trigonal Se (space group P3121), +3% biaxial strain in the (0001) plane
functional: MACE-MPA-0+D3(BJ) (machine-learned potential)
remark: without LO-TO splitting
top optical phonon: 215 cm⁻¹
experiment: unstrained Se (trigonal selenium, P3121): highest zone-centre phonon = 237 cm⁻¹ (single crystal, A1, Raman)

HfFeSe (space group F-43m), +2.4% uniaxial strain along [111], other dimensions held
functional: LDA
remark: doubtful: it includes the strain energy of another functional's geometry
energy relative to the unstrained cell: 15.88 meV/atom

AlMn2V (space group Pm-3m, No. 221)
functional: LDA
remark: doubtful
net moment: 0.5 μB per atom
experiment: AlMn2V (L2_1 Heusler, Fm-3m): saturation moment per atom = 0.5 μB

ordered NiSi0.75Ge0.25 (space group Pm, No. 6), biaxially strained by -2.4% in the (010) plane
functional: PBEsol
lattice constant a: 5.056 Å
lattice constant b: 3.465 Å
lattice constant c: 5.450 Å
density: 6.810 g/cm³
mean distance to the nearest neighbour: 2.270 Å
shortest distance from Ge to its first shell of neighbours: 2.313 Å